Computed values

[r²SCAN+rVV10, with independent particles] Zn3Au9Sr2 in C222, No. 21: film extinction coefficient at 193 nm = 1.40, optical constant n of the film at a wavelength of 193 nm = 1.26, film thickness required to reach an optical density of 3 at 193 nm = 79 nm
[r²SCAN with the gap of HSE06, with independent particles] Hf2TiO6 in P42/mnm: film extinction coefficient at 193 nm = 0.74, optical constant n of the film at a wavelength of 193 nm = 2.10
[r²SCAN, with independent particles] Ir3Fe5 in Cmmm, No. 65: film extinction coefficient at 193 nm = 1.94, optical constant n of the film at a wavelength of 193 nm = 1.20, film thickness required to reach an optical density of 3 at 193 nm = 57 nm
[r²SCAN, with independent particles] Fe8Si in C2/m, No. 12: film extinction coefficient at 193 nm = 1.59, optical constant n of the film at a wavelength of 193 nm = 1.46, film thickness required to reach an optical density of 3 at 193 nm = 69 nm
[r²SCAN, with independent particles] Al4GdCa in F-43m, No. 216: film extinction coefficient at 193 nm = 2.09, optical constant n of the film at a wavelength of 193 nm = 0.70, film thickness required to reach an optical density of 3 at 193 nm = 55 nm
[r²SCAN+U with the gap of HSE06, with independent particles] V4MgO9 in P4/n, No. 85: film extinction coefficient at 193 nm = 0.32, optical constant n of the film at a wavelength of 193 nm = 2.82
[r²SCAN, with independent particles] FeHoC2 in Amm2, No. 38: film extinction coefficient at 193 nm = 1.66, optical constant n of the film at a wavelength of 193 nm = 1.94
[r²SCAN, with independent particles] AuCu3-type Sn3U: film extinction coefficient at 193 nm = 2.53, optical constant n of the film at a wavelength of 193 nm = 0.87, film thickness required to reach an optical density of 3 at 193 nm = 45 nm